Simulation summary

| crystal | space group | system | theory | remark | result |
|---|---|---|---|---|---|
| RuO₃ adsorbed on Ru(0001) with a precoverage of 7.9 CO nm⁻² | - | in-plane cell area 1.02 nm² | rev-vdW-DF2 | - | sum of net atomic Bader charges over the adsorbate -1.01 e; work-function difference between the surface with and without the adsorbate 0.14 eV; highest harmonic vibrational frequency of the adsorbate 713 cm⁻¹ |
| loss of one I atom from adsorbed WO₂I₂ to the W(110) surface, leaving WO₂I* and I* | - | - | optB88-vdW//rev-vdW-DF2 | this method puts whole depositions too far uphill | energy of reaction with all species adsorbed separately 0.01 eV |
| amorphous multicomponent oxide with In, Ga and Zn cations in a mole ratio of 5:1:3 | - | In atom (bonded to 5 O; 2.09 Å from the defect) at an O vacancy (charge +2; the missing O was bonded to 4 In; nearest metals In at 2.1 Å, In at 2.4 Å, In at 2.5 Å, In at 2.6 Å and Zn at 3.7 Å) | r2SCAN | not checked against measurements; a learned potential made the glass; without the cell's charged background, about 0.2 eV higher per unit of positive charge; with the core hole its sign may differ | initial-state ΔBE(In 1s) vs. the In mean in the defect-free film 0.25 eV; initial-state In 1s core-level binding energy shift relative to the same atom in the defect-free structure 0.10 eV |
| α-quartz silica | #154 | Zr–vacancy complex (Zr_Si–Va_Si), charge -1, spin 1/2, about C1 symmetry, nucleus: O with 1 O at 1.32 Å and 1 Zr at 2.42 Å, part of the defect and with the most spin | PBEsol on HSE06 geometries | - | isotropic hyperfine interaction with the oxygen-17 nucleus -23.3 MHz; uniaxial hyperfine constant b of the oxygen-17 nucleus (A∥ = a + 2b) -100 MHz; oxygen-17 quadrupole coupling constant (QCC) 16.5 MHz; site spin magnetisation (Voronoi-cell integration) 0.592 electrons |
| gaseous PI | - | name: phosphorus monoiodide | binary-encounter-Bethe (BEB) theory on Hartree-Fock orbitals with an ωB97M-V threshold | not checked against measurements | peak total electron-impact ionisation cross-section 9.20 Å²; incident electron energy at maximum ionization cross section 53 eV |
| orthorhombic Hf0.5Zr0.5O2 between W(001) electrodes | - | O atom (bonded to 2 Zr at 2.10 to 2.13 Å and 2 Hf at 2.15 to 2.35 Å; 4.4 Å into the orthorhombic Hf0.5Zr0.5O2 from the electrode's outer plane that the polarization points away from) in a stack | r2SCAN | one small model of the interface | oxygen net charge from Bader partitioning of the ground-state density -1.39 e; on-site electron population difference, core-hole state minus ground state, in bands within ~1 eV of EF 0.00 |
| loss of one O atom from adsorbed HCHO to the N/Ti-terminated TiN(100) surface, leaving CH₂* and O* | - | - | rev-vdW-DF2 | this method missed its lab check; the barrier may be too low, as DFT didn't follow the whole path | forward barrier Ea,fwd, referenced to the adsorbed reactant 1.04 eV; TS energy vs. gas-phase reactant -0.24 eV |
| β-Si₃N₄(0001) with NH₂ and NH coverages of 6.0 and 6.0 nm⁻² | - | band of the N-H stretch of weakly hydrogen-bonded NH bonded to two Si (2 modes per cell) at the reacting site before the step Mo(CO)6 → Mo(CO)5* + CO, in-plane cell area of 1.5 nm² | r²SCAN+rVV10 | not checked against measurements | IIR per cell (E ⊥ surface) 22 km/mol |
| one Mo atom on free-standing monolayer h-BN with a single B vacancy whose 3 rim atoms are replaced by O | - | at the saddle point for penetration through the sheet | r²SCAN+rVV10 | - | minimum Mo–N distance 2.19 angstrom; E_def of the sheet 9.10 eV |
| the gas-phase dissociative electron attachment e⁻ + CCl3I → CCl2I⁻ + Cl | - | - | PBE0-D3(BJ)//ωB97X-D3(BJ) | not checked against measurements | Eth (thermochemical, 0 K) 0.74 eV |
| gas-phase reaction Ag(MeCp) → Ag + MeCp | - | - | a collision-limit estimate on PBE0-D3(BJ) | not checked against measurements | log10(k∞,max/s⁻¹) at 200 °C 1.7; log10(k∞,max/s⁻¹) at 300 °C 4.2; log10(k∞,max/s⁻¹) at 400 °C 6.0 |
| bare Rh(111) | - | N atom (in NH2; bonded to 2 H, and to 2 Rh of the surface; one of 2 alike) of the adsorbed product of the step N2H4 → NH2* + NH2* (N2H4 dissociates at its N-N bond), coverage 1.01 per nm² | r²SCAN ΔSCF on r²SCAN+rVV10 geometries | the product may have lower forms | binding energy of the N 1s photoemission line (zero at the Fermi level, calibrated using one measured line) 398.04 eV |
| second transition state for cleavage of the Si-N bond in the silicon nitride cluster model Si(OH)₃-NHSiH₃ by aqueous H₂PO₄⁻ | - | 3 further explicit waters, etchant at 1 mol/L, associative path; at this point: Si-N breaks | B3LYP-D4/C-PCM | - | Si–N(leaving group) distance 2.718 angstrom; imaginary frequency magnitude 71 cm⁻¹ |
| 3-hexyne adsorbed on 4H-SiC(0001), with one OH on each top Si atom | - | intact molecule, surface coverage 1.02 nm^-2 | ωB97M-V//r²SCAN+rVV10 | not checked against measurements; an idealized termination | adsorption energy (negative if bound) -0.57 eV |
| ligand loss from Al(N(CH₃)₂)2Cl* to give Al(N(CH₃)₂)Cl* and N(CH₃)₂* on aluminum-terminated γ-TiAl(110) | - | - | harmonic transition-state theory on RPBE//rev-vdW-DF2 | - | log10(k1/s⁻¹), forward step, T = 200 °C 5.0; log10(k1/s⁻¹), forward step, T = 300 °C 6.4; log10(k1/s⁻¹), forward step, T = 400 °C 7.5; log10 kb (s⁻¹ per site, unit coverages) at 300 °C 5.6; log10 γ at 300 °C, γ = reaction probability per gas-surface collision -1.8 |
| HfC (hafnium carbide) | #225 | neutral vacant C site (Va_C) | r2SCAN | not checked against measurements | formation energy referenced to diamond 1.44 eV |
| gas-phase reaction MoOF4 + Si(NH2)(OSiH3)3 → MoO(NHSi(OSiH3)3)F3 + HF | - | second reactant: a molecular model of an amino group on oxide; surface modeled: silicon oxynitride | transition-state theory with Eckart tunneling on ωB97M-V//ωB97X-D3(BJ) | not checked against measurements | common logarithm of the limiting high-pressure reaction probability per collision at 100 °C -9.4; common logarithm of the limiting high-pressure reaction probability per collision at 200 °C -8.8; common logarithm of the limiting high-pressure reaction probability per collision at 300 °C -8.4; common logarithm of the limiting high-pressure reaction probability per collision at 400 °C -8.1 |
| Cu (copper) | #225 | Al diffusing by the vacancy mechanism, occupying the Cu lattice site, associated with a missing Cu atom | r2SCAN | not checked against measurements | Em (3D) 0.77 eV; highest saddle-point energy for solute jumps, relative to the most stable solute–vacancy pair 0.67 eV; binding energy of the solute–vacancy pair (positive values mean binding) 0.05 eV |
| isolated neutral B–V diatomic system | - | spin-polarized (unrestricted), lowest state found | scalar-relativistic Hartree-Fock | unlike r2SCAN's | net number of unpaired electrons at 0.35 Å 2; net number of unpaired electrons at 0.4 Å 2; net number of unpaired electrons at 0.45 Å 2; net number of unpaired electrons at 0.5 Å 2; net number of unpaired electrons at 0.6 Å 2; net number of unpaired electrons at 0.7 Å 2 |
| amorphous InGaZnO4 | - | Zn atom (bonded to 4 O at 1.96 to 2.08 Å), defect-free, quenched sample 5 | HSE06 on r²SCAN geometries | such values missed their lab check; a learned potential made the glass | C_Q(⁶⁷Zn) -19.2 MHz |
| Mo(C₆H₆)* dissociation into Mo* and C₆H₆* on O-precovered Mo(110) (10.7 O/nm²) | - | in-plane cell area 1.12 nm² | optB88-vdW//rev-vdW-DF2 | this method puts whole depositions too far uphill; the layer rearranges into a higher form than its reference, and a lower one may exist; the layer has a lower arrangement that the search missed | energy of reaction with all species adsorbed separately 1.01 eV |
| unsaturated bond on a Ga atom bonded to three N atoms, close to the interface of SiO₂ on the polar faces of Al₀.₂₅Ga₀.₇₅N | - | 0.6 Å into the Al0.25Ga0.75N from interface 1, the metal face, (0001), of Al0.25Ga0.75N against SiO2, total charge +1, reaction: Ga-H + H on an anion → bare Ga + H2 | HISS | one path at one site in one model; the reactants have a lower arrangement; not checked against measurements | initial state (IS) energy with the zero set at the noninteracting neutral dangling bond, gas-phase H₂ and Al₀.₂₅Ga₀.₇₅N valence-band-edge hole -3.75 eV |
| decomposition of adsorbed Al(CH₃CH(CH₂)CH₃)2(Me-amd) to adsorbed Al(CH₃CH(CH₂)CH₃)(Me-amd) and CH₃CH(CH₂)CH₃ on the (110) surface of NiAl terminated by aluminum and nickel | - | Me-amd: N,N'-dimethylacetamidinate | RPBE//rev-vdW-DF2 | this method puts whole depositions too far uphill | energy of reaction with all species adsorbed separately -0.44 eV |
| amorphous In-Ga-Zn oxide (In:Ga:Zn = 4:2:3) | - | In atom (with a share of the trapped electrons; neighbours O at 2.17, 2.25, 2.28 and 2.53 Å; nearest metal In at 3.10 Å; 3.25 Å from the defect) at an O vacancy (charge 0; the missing O was bonded to 2 In and 2 Zn; nearest metals In at 2.1 Å, Zn at 2.1 Å, Zn at 2.6 Å, In at 3.2 Å and In at 3.5 Å) | LAK on r²SCAN geometries | such values missed their lab check, which had only other elements; a learned potential made the glass; it may ionize in a larger cell; includes a lasting rearrangement of the glass | ¹¹⁵In quadrupole coupling C_Q (eQV_zz/h) -287 MHz; EFG asymmetry parameter η 0.44 |